First-principles data

crystal & case & method & remark & relative contribution of the named vibration to the band [%] \\
\hline
hydroxylated alpha-Al₂O₃ (0001) carrying 15.3 × 10¹⁴ bridging OH/cm² & band of the rock of CH3 bonded to N (the 3rd highest in wavenumber of 3 such; 2 modes per cell) at the reacting site after the step O-H* + SiMe2(NMe2)2 → O-SiMe2(NMe2)* + HNMe2, 1.4 nm² surface cell & r2SCAN+rVV10 & the product may have lower forms & 76 \\